Simulation summary

Compound, Symmetry, Case, Functional, Remark, Result
"dimerized Si(100) (2×1) with a monolayer of H, one on each dimer atom", -, "Si atom (in C5H13O2Si; bonded to 2 O and C, and to Si of the surface) of the adsorbed product of the step Si-H* + Si(nPr)(OMe)3 → Si-Si(nPr)(OMe)2* + MeOH, adsorbate coverage of 0.85 per nm²", r2SCAN ΔSCF on r2SCAN+rVV10 geometries, not checked against measurements; the product may have lower forms, core-level Si 2p3/2 binding-energy shift (relative to Si bonded to 3 O and C in gaseous Si(nPr)(OMe)3) -1.62 eV; initial-state part of the Si 2p3/2 shift (relative to Si bonded to 3 O and C in gaseous Si(nPr)(OMe)3) 0.44 eV; final-state (screening) part of the Si 2p3/2 shift (relative to Si bonded to 3 O and C in gaseous Si(nPr)(OMe)3) -2.06 eV
molybdenum phosphide, "P-6m2, hexagonal", "one H atom captured by the P monovacancy, 3 Mo and 1 P around the hydrogen atom", r2SCAN, -, closest H-Mo contact 2.04 Å; closest H-P contact 2.51 Å; H offset from the closest perfect-lattice P position (a vacancy) 0.69 Å
amorphous SiO2 surface bearing 4.1 OH groups per nm², -, "tricarbonyl(2,3-dimethylbutadiene)ruthenium adsorbed on a full inhibitor layer of butylphosphonic acid (bound by BuPO3H2 + OH* → PC4H10O3* + H2O; 3.4 per nm²), cell footprint 1.45 nm²", transition-state theory on ωB97M-V//r2SCAN+rVV10, not checked against measurements; one patch of a glass that a learned potential made; the slab has a lower form; with estimated vibrations, "150 °C rate constant for desorption as the intact molecule, as log10(k/s⁻¹) 11.2; 250 °C rate constant for desorption as the intact molecule, as log10(k/s⁻¹) 12.6"
gas-phase dissociative ionization e⁻ + SiPhF2 → SiF2⁺ + Ph + 2 e⁻, -, -, r2SCAN-D4//ωB97X-D3(BJ), not checked against measurements, thermochemical threshold at 0 K 12.76 eV
c-CH2CH2CH2CH2CH2CH2CHCH/Rh(111), -, -, r2SCAN+rVV10//rev-vdW-DF2, the same calculation in rev-vdW-DF2 missed its lab check on binding energies; the slab's lower magnetic state isn't used, "adsorption Gibbs free energy ΔG_ads(T, p) at T = 200 °C and p = 10 Pa, harmonic approximation -0.71 eV; adsorption Gibbs free energy ΔG_ads(T, p) at T = 300 °C and p = 10 Pa, harmonic approximation -0.43 eV; adsorption Gibbs free energy ΔG_ads(T, p) at T = 400 °C and p = 10 Pa, harmonic approximation -0.15 eV"
"H-passivated GaN(0001), except at the reaction site", -, "reaction NH2* + H* → NH3(g) (recombinative desorption) at two neighbouring top atoms (Al-NH2 and Ga-H), 0.75 ML H coverage, 1.05 nm² surface cell", r2SCAN+rVV10, not checked against measurements, "ΔE_rxn (separated products) 3.17 eV; ΔE_r to the adsorbed product state, prior to desorption 0.97 eV; E_des (product) 2.20 eV"
"the aqueous conversion of [TeO(C2O4)(OH)3]⁻ (distorted octahedral, singlet, ligand bound by 2 carboxyl O) to [Te(C2O4)(OH)5]⁻ (octahedral, singlet, ligand bound by 1 carboxyl O)", -, "balanced by liquid water; ligand, in any protonation state: oxalate", PBE0-D3(BJ)/SMD//B3LYP-D4 with no outer waters, not checked against measurements, ΔG° at 25 °C 13.5 kJ mol⁻¹
gas-phase dissociative electron attachment e⁻ + MeNHNH2 → N2H3 + CH3⁻, -, parent molecule: methylhydrazine, PBE0-D3(BJ)//ωB97X-D3(BJ), not checked against measurements, thermochemical threshold at 0 K 2.72 eV
4H-SiC, P63mc, "O on C's site, on the 2b site with 4 Si neighbours at a mean 1.88 Å, with the pure elements as reservoirs", rev-vdW-DF2 with HSE06 band edges, not checked against measurements, formation energy with the Fermi level at midgap -1.38 eV; stable charge state q at midgap E_F 2 e
gas-phase dissociative ionization e⁻ + nPrCHO → CH3CH2CHCHO + H⁺ + 2 e⁻, -, parent molecule: butanal, B2GP-PLYP-D3(BJ)//ωB97X-D3(BJ), this method's mean absolute error is over its lab check's limit, thermochemical threshold at 0 K 17.34 eV
B–NH2 bond cleavage in gas-phase B(NH2), -, -, r2SCAN-D4//ωB97X-D3(BJ), not checked against measurements, bond cleavage energy at 0 K 5.43 eV
HZO, "Pc, monoclinic", "point defect N_i, polar orthorhombic phase, Hf and Zr in alternate (001) planes, charge +3, C1 symmetry, local vibrational mode: the highest of 2", r2SCAN, "its lab check passed, but had no case like this", harmonic wavenumber 1019 cm⁻¹; harmonic vibrational frequency with the defect's ¹⁴N replaced by ¹⁵N 993 cm⁻¹
gas-phase reaction HfCpCl3 + Si(NH2)3 → HfCpCl2 + SiCl(NH2)3, -, "second reactant: a molecular model of a K centre, which is a threefold Si with an unpaired electron; surface modeled: silicon nitride", ωB97M-V//ωB97X-D3(BJ), not checked against measurements; strong spin-orbit coupling is left out, ΔH_rxn at 298 K -22.4 kJ mol⁻¹; Gibbs free energy of reaction at 100 °C and 1 bar -19.5 kJ mol⁻¹; Gibbs free energy of reaction at 200 °C and 1 bar -18.7 kJ mol⁻¹; Gibbs free energy of reaction at 300 °C and 1 bar -17.8 kJ mol⁻¹; Gibbs free energy of reaction at 400 °C and 1 bar -16.8 kJ mol⁻¹
Cu2O, Pn-3m, "Pd on Cu's site, with the pure elements as reservoirs", rev-vdW-DF2 with HSE06 band edges, not checked against measurements, formation energy with the Fermi level at midgap 0.69 eV; stable charge state q at midgap E_F 0.00 e
gaseous InF, -, name: indium monofluoride, B2GP-PLYP-D3(BJ)//ωB97X-D3(BJ), not checked against measurements, VIE 10.13 eV; adiabatic ionisation potential (AIP) 10.06 eV; electron affinity at the fixed neutral geometry 0.12 eV; adiabatic electron affinity 0.17 eV; vertical detachment energy of the anion 0.20 eV
hydroxylated wurtzite ZnO(0001) with 5.6×10¹⁴ cm⁻² bridging OH groups, -, "reaction O-ZnEt* + N2O → O-Zn(OEt)* + N2 (oxidant's insertion; following O-H* + ZnEt2 → O-ZnEt* + C2H6; the grafted Zn is bonded to one O and one OH of the surface), cell cross-section 1.08 nm² parallel to the surface", transition-state theory on ωB97M-V//r2SCAN+rVV10, not checked against measurements; a structure isn't fully relaxed; the polar slab has an unscreened field, "lg(r/s⁻¹) per free surface site, gas → TS, 1 Torr, 100 °C -18.8; lg(r/s⁻¹) per free surface site, gas → TS, 1 Torr, 200 °C -14.1; lg(r/s⁻¹) per free surface site, gas → TS, 1 Torr, 300 °C -11.1; lg(r/s⁻¹) per free surface site, gas → TS, 1 Torr, 400 °C -8.9; common logarithm of the rate constant in s⁻¹ for the adsorbed reactant to cross the barrier at 100 °C -13.3; common logarithm of the rate constant in s⁻¹ for the adsorbed reactant to cross the barrier at 200 °C -7.8"
amorphous In-Ga-Zn oxide (In:Ga:Zn = 5:1:6), -, "O atom (bonded to 4 In at 2.13 to 2.55 Å), defect-free, quenched sample 3", HSE06 on r2SCAN geometries, such values missed their lab check; a learned potential made the glass, ¹⁷O quadrupolar coupling constant C_Q 2.92 MHz
gas-phase ion-pair formation e⁻ + BMe(OtBu) → BMe⁺ + OtBu⁻ + e⁻, -, -, CCSD(T)//ωB97X-D3(BJ), not checked against measurements, thermochemical threshold at 0 K 11.65 eV
gaseous Nb(SH)3⁻, -, "rearranged, anion of: tris(sulfanyl)niobium", ωB97M-V//ωB97X-D3(BJ), -, ground-state spin multiplicity (2S + 1) 2
4H-SiC (P63mc) with B on 0.781% of the Si sites (3.8×10²⁰ cm⁻³), -, "periodic array of neutral dopants, site beside 4 C (hexagonal), at the undoped r2SCAN lattice, site symmetry 3m, no spin-orbit coupling", TASK on r2SCAN geometries, "not checked against measurements; another form is close in energy, and other methods may prefer it", energy difference between the valence band edge and the Fermi level (E_v − E_F) 0.078 eV; Fermi level position below the conduction band minimum 2.974 eV
2H-molybdenum disulfide, "P6_3/mmc, hexagonal", "N_S-V_S, 2H polytype, at the measured lattice, charge +1, atom: N with 3 Mo at 1.93 Å, part of the defect", r2SCAN ΔSCF, such values missed their lab check, "N 1s core-level shift with respect to N_S in the -1 charge state 2.21 eV; N 1s BE shift due to initial-state effects, relative to the N-on-S defect at q = -1 2.03 eV; core-hole screening contribution to the N 1s binding-energy shift with respect to substitutional N_S with charge -1 0.18 eV"
gaseous ScCl3(NH3), -, name: amminetrichloroscandium, ωB97M-V//ωB97X-D3(BJ), -, cation relaxation energy (E_relaxed − E_neutral geometry) -0.81 eV; energy change on structural relaxation of the anion after vertical electron attachment -0.51 eV
amorphous indium gallium oxide (In:Ga = 1:2 in atomic ratio) with interstitial hydrogen, -, "q = -1, hydroxyl with O–Ga = 1.83 Å and O–In = 2.19 Å, next O at 1.96 Å from H", r2SCAN, a learned potential made the glass; this method's wavenumbers just missed their lab check, harmonic O-H stretching frequency 3523 cm⁻¹; O–H bond length 0.974 Å; Bader net charge on hydrogen 0.62 e
(214) twin boundary of C11b-MoSi2, -, -, r2SCAN, not checked against measurements, work of separation (W_sep) 3.09 J/m^2